Simulation summary

Pt2NiO6 (space group P-31m), at 300 kelvin
functional: r²SCAN+U
median mean free path of heat carriers: 56 nm
median group velocity of heat-carrying phonons: 2.5 km s⁻¹
median lifetime of heat-carrying phonons: 22 ps

ZnCaSrP2 (space group Cmc2_1), at 300 kelvin
functional: r2SCAN meta-GGA
median mean free path of heat carriers: 38 nm
median group velocity of heat-carrying phonons: 2.8 km s⁻¹
median lifetime of heat-carrying phonons: 12 ps

CdGe2O5 (space group P-1), at 300 kelvin
functional: r2SCAN meta-GGA
median mean free path of heat carriers: 14 nm
median group velocity of heat-carrying phonons: 2.7 km s⁻¹
median lifetime of heat-carrying phonons: 5.2 ps

Mg2In2Te5 (space group P-3m1), at 300 K
functional: r²SCAN+rVV10
median mean free path of heat carriers: 20 nm
median group velocity of heat-carrying phonons: 1.5 km s⁻¹
median lifetime of heat-carrying phonons: 12 ps

CuTeSeCl (space group P2_1/c), at 300 kelvin
functional: r²SCAN+rVV10
median mean free path of heat carriers: 31 nm
median group velocity of heat-carrying phonons: 1.5 km s⁻¹
median lifetime of heat-carrying phonons: 18 ps

Ti4Ba2O9F2 (space group C2/m), at 300 kelvin
functional: r2SCAN meta-GGA
median mean free path of heat carriers: 22 nm
median group velocity of heat-carrying phonons: 3.0 km s⁻¹
median lifetime of heat-carrying phonons: 7.1 ps

BaAs2O6 (space group C2/c), at 600 kelvin
functional: r2SCAN meta-GGA
median mean free path of heat carriers: 8.1 nm
median group velocity of heat-carrying phonons: 2.2 km s⁻¹
median lifetime of heat-carrying phonons: 4.2 ps

hexagonal lanthanum phosphate, at 600 kelvin
functional: r2SCAN meta-GGA
median mean free path of heat carriers: 12 nm
median group velocity of heat-carrying phonons: 2.8 km s⁻¹
median lifetime of heat-carrying phonons: 3.9 ps

V2AlC MAX phase (space group P63/mmc), at 300 K
functional: r2SCAN meta-GGA
median mean free path of heat carriers: 83 nm
median group velocity of heat-carrying phonons: 3.3 km s⁻¹
median lifetime of heat-carrying phonons: 23 ps

Sr3Fe2O4Cl2 (space group I4/mmm), at 600 K
functional: r²SCAN+U
median mean free path of heat carriers: 2.8 nm
median group velocity of heat-carrying phonons: 2.7 km s⁻¹
median lifetime of heat-carrying phonons: 1.3 ps

Zn2MgN2 (space group P-3m1), at 300 kelvin
functional: r2SCAN meta-GGA
median mean free path of heat carriers: 6.0 nm
median group velocity of heat-carrying phonons: 3.8 km s⁻¹
median lifetime of heat-carrying phonons: 1.7 ps

15R-silicon carbide (space group R3m), at 300 kelvin
functional: r2SCAN meta-GGA
median mean free path of heat carriers: 670 nm
median group velocity of heat-carrying phonons: 7.1 km s⁻¹
median lifetime of heat-carrying phonons: 84 ps

WTa (space group Fd-3m), at 600 kelvin
functional: r2SCAN meta-GGA
median mean free path of heat carriers: 57 nm
median group velocity of heat-carrying phonons: 2.4 km s⁻¹
median lifetime of heat-carrying phonons: 22 ps

ZnNdPO (space group R-3m), at 300 kelvin
functional: r2SCAN meta-GGA
median mean free path of heat carriers: 88 nm
median group velocity of heat-carrying phonons: 2.8 km s⁻¹
median lifetime of heat-carrying phonons: 28 ps

Nd2Fe2O3Se2 (space group I4/mmm), at 600 K
functional: r2SCAN meta-GGA
median mean free path of heat carriers: 2.9 nm
median group velocity of heat-carrying phonons: 2.4 km s⁻¹
median lifetime of heat-carrying phonons: 1.7 ps

MnMgB2O5 (space group P-1), at 600 kelvin
functional: r²SCAN+U
median mean free path of heat carriers: 9.3 nm
median group velocity of heat-carrying phonons: 3.6 km s⁻¹
median lifetime of heat-carrying phonons: 2.2 ps